DFT results

[HISS] V_O–2H complex near the interface of a-HfO2 on a-SiO2, at a depth of 1.2 Å in amorphous HfO2 from interface 1 (remark: one site in one model; the same calculation in HSE06 missed its lab check): (+2/0) charge transition level above the VBM of amorphous HfO2 = 3.95 eV